| compound | symmetry | case | theory | remark | result |
|---|---|---|---|---|---|
| Co3Cu5 | P2/m | - | DFT (r2SCAN) | - | density of states within about 0.4 eV of the Fermi level 0.580 states/eV per atom; spin polarisation near the Fermi level -52.15 %; largest spin moment on one atom 1.869 μB |
| NiCu2Zn3 | P-3m1 | - | PET-OMat-S (machine-learned potential) | - | lowest optical phonon at the zone centre (negative if imaginary) 56.07 cm⁻¹ |
| LiCd2GaSe3S | Cm | - | DFT (PBEsol) | - | mean distance from S to its 4 nearest neighbours 2.451 Å; mean distance from Se to its 4 nearest neighbours 2.556 Å |
| Sb2AsSe2 | C2/m | sheet, 2 layers | rVV10 | - | electron affinity 4.07 eV |
| AgAuCl4 | - | sheet | DFT (r2SCAN) | - | lattice constant a 4.137 Å; lattice constant b 13.12 Å; height between the outermost atoms 2.956 Å |
| ordered Ga0.75Al0.25P0.75As0.25 | Pmm2 | neutral Al vacancy defect (next to 2 As and 2 P), pure-element reservoirs, 32-atom supercell | DFT (PBEsol) | - | formation energy 4.16 eV |
| ZrMoO4 | I41/amd | (110) surface, 5.3 Å film | hybrid DFT (HSE06) | - | calculated band gap 2.39 eV |
| CaZrP2(11-20) | R3m | 7.6 Å thick | SOGGA | doubtful: it includes the strain energy of another functional's geometry | surface energy 1.18 J/m2 |
| ordered Hg0.8Zn0.2Se0.4Te0.6(100) | Imm2 | 8.9 Å thick | DFT (r2SCAN) | - | calculated band gap 0.78 eV |
| LiNi2Cu9 | P-3m1 | - | WC | - | formation energy -0.01 eV/atom |
| CoAuSn6 | R-3 | Ni on the Co site, on 1 of 4 sublattice sites | DFT (PBEsol) | - | density of states within about 0.4 eV of the Fermi level 0.473 states/eV per atom |
| CaHf4Zn5(110) | P4/mmm | 9.4 Å thick | hybrid DFT (HSE06) | - | calculated band gap 0.00 eV |